{"compound": "clean tantalum (110) surface", "system": "ordered monolayer of the alkyne C10H18 (R-C≡CH → RCC* + ½ H2, R = octyl), molecules packed at 4.35 per nm², 1 to a cell", "method": "BEEF-vdW on rev-vdW-DF2 geometries", "remark": "not checked against measurements", "monolayer formation energy per molecule from the uncoated substrate and the vapor (negative values favorable) [eV]": -4.11, "work function of the unfunctionalized surface [eV]": 5.01}
{"compound": "clean TiN(100)", "system": "ordered monolayer of the sulfonic acid C6H6O3S (R-SO3H → RSO3* + ½ H2, R = phenyl), molecules packed at 3.74 per nm², 1 to a cell", "method": "rev-vdW-DF2", "remark": "not checked against measurements", "monolayer formation energy per molecule from the uncoated substrate and the vapor (negative values favorable) [eV]": -2.82, "SAM formation energy per area vs the unfunctionalized surface and gas-phase precursor (favorable when negative) [eV/nm²]": -10.5, "work function of the unfunctionalized surface [eV]": 3.20}
{"compound": "bare rutile GeO2(110)", "system": "ordered monolayer of the sulfonic acid C18H38O3S (R-SO3H → RSO3* + H*, R = octadecyl, H* on a surface anion), 2.8 molecules per nm², 1 per cell", "method": "r2SCAN+rVV10 on rev-vdW-DF2 geometries", "remark": "not checked against measurements; sensitive to the slab's thickness", "monolayer formation energy per molecule from the uncoated substrate and the vapor (negative values favorable) [eV]": -4.10}
{"compound": "α-Al2O3(0001) (hydroxylated, 15.3 μ-OH/nm²)", "system": "ordered monolayer of the silanetriol C11H24O3Si (O-H* + R-Si(OH)3 → O-Si(OH)2R* + H2O, R = undec-10-enyl), molecules packed at 5.11 per nm², 1 to a cell", "method": "optB88-vdW on rev-vdW-DF2 geometries", "remark": "not checked against measurements; the silanes aren't cross-linked", "monolayer formation energy per molecule from the uncoated substrate and the vapor (negative values favorable) [eV]": -1.22}
{"compound": "hydrogen-terminated germanium (111) surface with a single hydrogen atom on every outermost germanium atom", "system": "ordered monolayer of the alkyne C6H10 (Ge-H* + R-C≡CH → Ge-CH=CHR*, R = butyl), molecules packed at 3.61 per nm², 1 to a cell", "method": "optB88-vdW on rev-vdW-DF2 geometries", "remark": "not checked against measurements", "monolayer formation energy per molecule from the uncoated substrate and the vapor (negative values favorable) [eV]": -2.29}
{"compound": "clean RuO2(110)", "system": "ordered monolayer of the sulfonic acid C12H26O3S (R-SO3H → RSO3* + H*, R = dodecyl, H* on a surface anion), molecules packed at 2.55 per nm², 1 to a cell", "method": "BEEF-vdW on rev-vdW-DF2 geometries", "remark": "not checked against measurements; r2SCAN+rVV10's magnetism here may be an artefact; without spin, though the layer may be magnetic", "monolayer formation energy per molecule from the uncoated substrate and the vapor (negative values favorable) [eV]": -3.29}
{"compound": "fully OH-capped 4H-SiC(0001) surface, one OH per topmost Si", "system": "ordered monolayer of the silanetriol C12H12O3Si (O-H* + R-Si(OH)3 → O-Si(OH)2R* + H2O, R = biphenyl-4-yl), molecules packed at 4.88 per nm², 2 to a cell", "method": "optB88-vdW on rev-vdW-DF2 geometries", "remark": "not checked against measurements; on the hexagonally stacked one of this polytype's two terraces; the silanes aren't cross-linked; a packing that reacted further is lower, so the layer may not last", "monolayer formation energy per molecule from the uncoated substrate and the vapor (negative values favorable) [eV]": -0.17}
{"compound": "clean rhodium (111) surface", "system": "ordered monolayer of the carboxylic acid C12H24O2 (R-COOH → RCOO* + ½ H2, R = undecyl), molecules packed at 4.6 per nm², 2 to a cell", "method": "optB88-vdW on rev-vdW-DF2 geometries", "remark": "not checked against measurements", "monolayer formation energy per molecule from the uncoated substrate and the vapor (negative values favorable) [eV]": -2.15}
{"compound": "bare WC(0001), ending in W", "system": "ordered monolayer of the carboxylic acid C19H38O2 (R-COOH → RCOO* + ½ H2, R = octadecyl), molecules packed at 4.55 per nm², 1 to a cell", "method": "optB88-vdW on rev-vdW-DF2 geometries", "remark": "not checked against measurements; a carboxylate has bent over, and binds through its carbon too", "monolayer formation energy per molecule from the uncoated substrate and the vapor (negative values favorable) [eV]": -4.12}
{"compound": "uncovered (110) surface of TiO2 with the rutile structure", "system": "ordered monolayer of the sulfonic acid C6H6O3S (R-SO3H → RSO3* + H*, R = phenyl, H* on a surface anion), molecules packed at 3.49 per nm², 2 to a cell", "method": "rev-vdW-DF2", "remark": "not checked against measurements; sensitive to the slab's thickness", "monolayer formation energy per molecule from the uncoated substrate and the vapor (negative values favorable) [eV]": -2.15, "SAM formation energy per area vs the unfunctionalized surface and gas-phase precursor (favorable when negative) [eV/nm²]": -7.5}
{"compound": "clean θ-TaN(0001) slab terminated in Ta", "system": "ordered monolayer of the phosphonic acid C8H19O3P (R-PO(OH)2 → RPO3H* + ½ H2, R = octyl), molecules packed at 3.84 per nm², 2 to a cell", "method": "rev-vdW-DF2", "remark": "not checked against measurements; the uncoated surface has a lower, rebuilt form; a head's P has sunk onto the metal, so it's no plain phosphonate; a packing that reacted further is lower, so the layer may not last; a proton has passed between the heads, so the equation gives their average form", "monolayer formation energy per molecule from the uncoated substrate and the vapor (negative values favorable) [eV]": -3.92, "SAM formation energy per area vs the unfunctionalized surface and gas-phase precursor (favorable when negative) [eV/nm²]": -15.1}
{"compound": "bare MgO(100)", "system": "ordered monolayer of the carboxylic acid C9H18O2 (R-COOH → RCOO* + H*, R = octyl, H* on a surface anion), 3.25 molecules per nm², 2 per cell", "method": "BEEF-vdW on rev-vdW-DF2 geometries", "remark": "not checked against measurements", "monolayer formation energy per molecule from the uncoated substrate and the vapor (negative values favorable) [eV]": -1.69}
{"compound": "clean platinum (111) surface", "system": "ordered monolayer of the carboxylic acid C12H22O2 (R-COOH → RCOO* + ½ H2, R = undec-10-enyl), molecules packed at 3.75 per nm², 1 to a cell", "method": "rev-vdW-DF2", "remark": "not checked against measurements", "monolayer formation energy per molecule from the uncoated substrate and the vapor (negative values favorable) [eV]": -1.05, "SAM formation energy per area vs the unfunctionalized surface and gas-phase precursor (favorable when negative) [eV/nm²]": -3.9, "work function of the unfunctionalized surface [eV]": 5.99}
{"compound": "clean niobium (110) surface", "system": "ordered monolayer of the carboxylic acid C9H18O2 (R-COOH → RCOO* + ½ H2, R = octyl), molecules packed at 4.34 per nm², 1 to a cell", "method": "r2SCAN+rVV10 on rev-vdW-DF2 geometries", "remark": "not checked against measurements; a carboxylate has bent over, and binds through its carbon too", "monolayer formation energy per molecule from the uncoated substrate and the vapor (negative values favorable) [eV]": -4.04}
{"compound": "clean NiAl(110)", "system": "ordered monolayer of the thiol C6H5F9S (R-SH → RS* + ½ H2, R = 1H,1H,2H,2H-perfluorohexyl), molecules packed at 3.46 per nm², 2 to a cell", "method": "BEEF-vdW on rev-vdW-DF2 geometries", "remark": "not checked against measurements", "monolayer formation energy per molecule from the uncoated substrate and the vapor (negative values favorable) [eV]": -1.31, "work function of the unfunctionalized surface [eV]": 4.91}
{"compound": "bare RuAl(110)", "system": "ordered monolayer of the alcohol C10H5F17O (R-OH → RO* + ½ H2, R = 1H,1H,2H,2H-perfluorodecyl), 3.19 molecules per nm², 2 per cell", "method": "rev-vdW-DF2", "remark": "not checked against measurements; r2SCAN+rVV10's magnetism here may be an artefact", "monolayer formation energy per molecule from the uncoated substrate and the vapor (negative values favorable) [eV]": -1.71, "SAM formation energy per area vs the unfunctionalized surface and gas-phase precursor (favorable when negative) [eV/nm²]": -5.4, "work function of the unfunctionalized surface [eV]": 4.97}
{"compound": "bare hexagonal La2O3(0001)", "system": "ordered monolayer of the amine C6H7N (R-NH2 → RNH2*, R = phenyl), molecules packed at 3.74 per nm², 2 to a cell", "method": "r2SCAN+rVV10 on rev-vdW-DF2 geometries", "remark": "not checked against measurements", "monolayer formation energy per molecule from the uncoated substrate and the vapor (negative values favorable) [eV]": -1.09}
{"compound": "clean aluminum (111) surface", "system": "ordered monolayer of the thiol C2H6S (R-SH → RS* + ½ H2, R = ethyl), molecules packed at 3.63 per nm², 1 to a cell", "method": "rev-vdW-DF2", "remark": "not checked against measurements; a thicker slab binds a little more weakly", "monolayer formation energy per molecule from the uncoated substrate and the vapor (negative values favorable) [eV]": -1.30, "SAM formation energy per area vs the unfunctionalized surface and gas-phase precursor (favorable when negative) [eV/nm²]": -4.7}
{"compound": "clean nickel (111) surface", "system": "ordered monolayer of the phosphonic acid C11H23O3P (R-PO(OH)2 → RPO3H* + ½ H2, R = undec-10-enyl), molecules packed at 3.85 per nm², 1 to a cell", "method": "optB88-vdW on rev-vdW-DF2 geometries", "remark": "not checked against measurements", "monolayer formation energy per molecule from the uncoated substrate and the vapor (negative values favorable) [eV]": -2.70}
{"compound": "uncovered (10-10) surface of hexagonal wurtzite-type ZnO", "system": "ordered monolayer of the alcohol C4H10O (R-OH → RO* + H*, R = butyl, H* on a surface anion), molecules packed at 4.47 per nm², 3 to a cell", "method": "BEEF-vdW on rev-vdW-DF2 geometries", "remark": "not checked against measurements; protons moved, so the layer isn't quite the equation's product", "monolayer formation energy per molecule from the uncoated substrate and the vapor (negative values favorable) [eV]": -1.29}
{"compound": "clean GaN(10-10)", "system": "ordered monolayer of the sulfonic acid C18H38O3S (R-SO3H → RSO3* + H*, R = octadecyl, H* on a surface anion), molecules packed at 2.43 per nm², 2 to a cell", "method": "r2SCAN+rVV10 on rev-vdW-DF2 geometries", "remark": "not checked against measurements", "monolayer formation energy per molecule from the uncoated substrate and the vapor (negative values favorable) [eV]": -5.46}
{"compound": "clean ruthenium (0001) surface", "system": "ordered monolayer of the carboxylic acid C8H8O2 (R-COOH → RCOO* + ½ H2, R = benzyl), molecules packed at 3.97 per nm², 2 to a cell", "method": "r2SCAN+rVV10 on rev-vdW-DF2 geometries", "remark": "not checked against measurements", "monolayer formation energy per molecule from the uncoated substrate and the vapor (negative values favorable) [eV]": -2.16, "work function of the unfunctionalized surface [eV]": 5.17}
{"compound": "clean monoclinic HfO2(-111)", "system": "ordered monolayer of the phosphonic acid C7H9O3P (R-PO(OH)2 → RPO3H* + H*, R = benzyl, H* on a surface anion), molecules packed at 4.58 per nm², 2 to a cell", "method": "r2SCAN+rVV10 on rev-vdW-DF2 geometries", "remark": "not checked against measurements; a proton has passed between the heads, so the equation gives their average form", "monolayer formation energy per molecule from the uncoated substrate and the vapor (negative values favorable) [eV]": -3.21}
{"compound": "clean AlN(10-10)", "system": "ordered monolayer of the phosphonic acid C2H7O3P (R-PO(OH)2 → RPO3H* + H*, R = ethyl, H* on a surface anion), molecules packed at 4.32 per nm², 2 to a cell", "method": "rev-vdW-DF2", "remark": "not checked against measurements; protons moved, so the layer isn't quite the equation's product; the molecules pull a cation off the surface, and may etch it", "monolayer formation energy per molecule from the uncoated substrate and the vapor (negative values favorable) [eV]": -5.75, "SAM formation energy per area vs the unfunctionalized surface and gas-phase precursor (favorable when negative) [eV/nm²]": -24.8}
{"compound": "bare tetragonal SrTiO3(001), SrO-ended", "system": "ordered monolayer of the sulfonic acid C6H6O3S (R-SO3H → RSO3* + H*, R = phenyl, H* on a surface anion), 3.3 molecules per nm², 1 per cell", "method": "BEEF-vdW on rev-vdW-DF2 geometries", "remark": "not checked against measurements", "monolayer formation energy per molecule from the uncoated substrate and the vapor (negative values favorable) [eV]": -3.03}
{"compound": "uncovered (110) surface of SnO2 with the rutile structure", "system": "ordered monolayer of the sulfonic acid C4H10O3S (R-SO3H → RSO3* + H*, R = butyl, H* on a surface anion), molecules packed at 3.11 per nm², 2 to a cell", "method": "optB88-vdW on rev-vdW-DF2 geometries", "remark": "not checked against measurements; sensitive to the slab's thickness", "monolayer formation energy per molecule from the uncoated substrate and the vapor (negative values favorable) [eV]": -3.15}
{"compound": "bare Ag(111)", "system": "ordered monolayer of the amine C8H19N (R-NH2 → RNH2*, R = octyl), 4.63 molecules per nm², 1 per cell", "method": "rev-vdW-DF2", "remark": "not checked against measurements", "monolayer formation energy per molecule from the uncoated substrate and the vapor (negative values favorable) [eV]": -1.03, "SAM formation energy per area vs the unfunctionalized surface and gas-phase precursor (favorable when negative) [eV/nm²]": -4.8, "work function of the unfunctionalized surface [eV]": 4.77}
{"compound": "clean rhenium (0001) surface", "system": "ordered monolayer of the carboxylic acid C7H6O2 (R-COOH → RCOO* + ½ H2, R = phenyl), molecules packed at 3.81 per nm², 2 to a cell", "method": "rev-vdW-DF2", "remark": "not checked against measurements; a ring has leant over, and binds through its carbons", "monolayer formation energy per molecule from the uncoated substrate and the vapor (negative values favorable) [eV]": -1.97, "SAM formation energy per area vs the unfunctionalized surface and gas-phase precursor (favorable when negative) [eV/nm²]": -7.5}
{"compound": "clean iridium (111) surface", "system": "ordered monolayer of the phosphonic acid C11H25O4P (R-PO(OH)2 → RPO3H* + ½ H2, R = 11-hydroxyundecyl), molecules packed at 4.49 per nm², 2 to a cell", "method": "rev-vdW-DF2", "remark": "not checked against measurements; a thicker slab probably binds a little more strongly", "monolayer formation energy per molecule from the uncoated substrate and the vapor (negative values favorable) [eV]": -2.17, "SAM formation energy per area vs the unfunctionalized surface and gas-phase precursor (favorable when negative) [eV/nm²]": -9.7}
{"compound": "clean cobalt (0001) surface", "system": "ordered monolayer of the carboxylic acid C13H10O2 (R-COOH → RCOO* + ½ H2, R = biphenyl-4-yl), molecules packed at 3.17 per nm², 1 to a cell", "method": "rev-vdW-DF2", "remark": "not checked against measurements", "monolayer formation energy per molecule from the uncoated substrate and the vapor (negative values favorable) [eV]": -1.56, "SAM formation energy per area vs the unfunctionalized surface and gas-phase precursor (favorable when negative) [eV/nm²]": -5.0, "work function of the unfunctionalized surface [eV]": 5.23}
{"compound": "clean monoclinic WO3(001)", "system": "ordered monolayer of the carboxylic acid C7H5F9O2 (R-COOH → RCOO* + H*, R = 1H,1H,2H,2H-perfluorohexyl, H* on a surface anion), molecules packed at 3.69 per nm², 2 to a cell", "method": "r2SCAN+rVV10 on rev-vdW-DF2 geometries", "remark": "not checked against measurements; protons moved, so the layer isn't quite the equation's product", "monolayer formation energy per molecule from the uncoated substrate and the vapor (negative values favorable) [eV]": -1.95}
{"compound": "clean copper (100) surface", "system": "ordered monolayer of the thiol C11H25NS (R-SH → RS* + ½ H2, R = 11-aminoundecyl), molecules packed at 3.94 per nm², 1 to a cell", "method": "rev-vdW-DF2", "remark": "not checked against measurements; without the metal adatoms that real thiolates bind", "monolayer formation energy per molecule from the uncoated substrate and the vapor (negative values favorable) [eV]": -2.40, "SAM formation energy per area vs the unfunctionalized surface and gas-phase precursor (favorable when negative) [eV/nm²]": -9.5}